[r2SCAN meta-GGA] actinium manganese neptunium oxide (Ac2MnNpO8) [P-1]: magnetic moment = 0.00 μB/atom
[r2SCAN meta-GGA] intermetallic Mg3Pd4Sn2 [P-3m1]: E_form = -0.61 eV atom⁻¹
[r2SCAN+rVV10] strontium palladium antimonide (SrPdSb) [P-6m2]: shear modulus G = 25.3 GPa, elastic modulus = 66.6 GPa, Poisson ratio = 0.32, density ρ = 6.53 g cm⁻³, bulk modulus (K) = 53.1 GPa, elastic anisotropy index Aᵁ = 0.59
[r2SCAN meta-GGA] intermetallic CaCuGa2 [Cmcm]: n(Cu 3d) per atom summed over filled states = 9.7, DOS-weighted average of E − EF over occupied Cu 3d states = -3.59 eV, n(Ga 4s) per atom summed over filled states = 1.3, DOS-weighted average of E − EF over occupied Ga 4s states = -6.27 eV, n(Ga 4p) per atom summed over filled states = 2.6, DOS-weighted average of E − EF over occupied Ga 4p states = -2.81 eV
[r2SCAN+rVV10] potassium americium sulfide (KAmS2) [R-3m]: volume per atom = 26.7 Å³/atom
[r2SCAN+rVV10] silver bismuth telluride (AgBi4Te7) [P-3m1]: mean Ag Bader volume = 20.3 Å³, mean Bi Bader volume = 27.0 Å³, mean Te Bader volume = 38.1 Å³
[HSE06 hybrid DFT] GaCu2BSe4 [I-4]: calculated minimum direct band gap = 2.11 eV, calculated Eg (with SOC) = 2.08 eV
[r2SCAN meta-GGA] barium silver aluminum silicide (Ba2AgAl4Si3) [P-4m2]: Im ε_inter at ħω = 3 eV = 17, Im ε_inter at ħω = 5 eV = 6.3
[r2SCAN+rVV10] mercury selenide [P42/mnm]: E_form = -0.18 eV atom⁻¹; vs experimental value: HgSe (sphalerite, F-43m): formation enthalpy -58.6 kJ/mol
[r2SCAN meta-GGA] intermetallic Y4Rh2Ir [R-3m]: spectral reflectance R(λ) at 450 nm = 41 %, spectral reflectance R(λ) at 550 nm = 51 %, spectral reflectance R(λ) at 633 nm = 59 %, spectral reflectance R(λ) at 650 nm = 59 %
[r2SCAN+rVV10] C13H13N3OS [P21]: E_form = -0.07 eV atom⁻¹
[r2SCAN+rVV10] silver magnesium tin telluride (AgMgSn2Te4) [P2/m]: real part of the dielectric function at 633 nm = 15, dielectric loss factor ε″ at 633 nm wavelength = 20
[r2SCAN meta-GGA] barium silver copper fluoride (BaAg2CuF6) [P21/c]: valence band effective density of states Nv at room temperature = 2.7e+20 cm^-3, energy offset ΔE to the next same-spin valence band = 0.00 eV, energy distance to the opposite-spin VBM = 0.04 eV
[r2SCAN meta-GGA] TiTcRhSn [F-43m], 119Sn Mössbauer spectrum: Sn isomer shift δ (vs. CaSnO3 or SnO2) = 1.24 mm/s, ΔEQ(Sn) = 0.00 mm/s
[r2SCAN with spin–orbit coupling] RbNaN2H4 [Pnma]: hole-band spin splitting = 0.00 meV, spin-splitting coefficient αVB = 0.00 eV Å, SOC-induced conduction-band spin splitting = 0.00 meV, spin-splitting strength α in the conduction band = 0.00 eV Å
[r2SCAN meta-GGA] manganese palladium sulfide (Mn2Pd8S) [Immm]: n(Mn 3d) per atom summed over filled states = 5.4, DOS-weighted average of E − EF over occupied Mn 3d states = -2.98 eV, n(Pd 4d) per atom summed over filled states = 9.3, DOS-weighted average of E − EF over occupied Pd 4d states = -2.78 eV, n(S 3p) per atom summed over filled states = 4.3, DOS-weighted average of E − EF over occupied S 3p states = -6.14 eV
[r2SCAN+rVV10] tantalum palladium telluride (TaPd2Te3) [P21/m]: elastic tensor component C44 = 37.0 GPa, elastic tensor component C55 = 21.4 GPa, elastic tensor component C66 = 20.4 GPa, elastic tensor component C15 = 6.7 GPa, elastic tensor component C25 = 9.9 GPa, elastic tensor component C35 = 23.8 GPa
[r2SCAN meta-GGA] dinickel boride [Fddd]: CIELAB lightness = 80, color coordinate a* = -1, CIE b* = 5, chroma (C*ab) = 5
[r2SCAN+rVV10] radium copper plutonium selenide (Ra2Cu2PuSe5) [C2/m]: E_above_hull = 0.0 meV atom⁻¹, E_coh = 4.41 eV atom⁻¹, density ρ = 7.53 g cm⁻³, formation energy E_f calculated with spin–orbit coupling (SOC) = -1.526 eV atom⁻¹
[r2SCAN meta-GGA] intermetallic Mg3Ga13 [Amm2]: mean Mg Bader volume = 6.5 Å³, mean Ga Bader volume = 20.6 Å³
[r2SCAN meta-GGA] intermetallic Ta2CrFe [Fm-3m]: shortest Ta–Cr bond length = 2.64 Å, shortest Ta–Fe bond length = 2.64 Å
[HSE06 hybrid DFT] MnP2O8 [C2/c]: calculated band gap Eg = 3.36 eV
[r2SCAN+rVV10 shifted to the HSE06 gap] Dy2Te5O13 [P-1]: refractive index n for 589 nm light polarised at 40° to the c axis = 2.11, n(589 nm) at 15° from the b axis = 2.14, 589 nm refractive index along an indicatrix axis inclined at 38° to a = 2.18
[r2SCAN meta-GGA] SnY12Si4S28 [P1]: linear pressure coefficient of Eg = -3.4 meV/GPa, calculated volumetric deformation potential of the energy gap = 0.24 eV, bulk modulus (K) = 68.4 GPa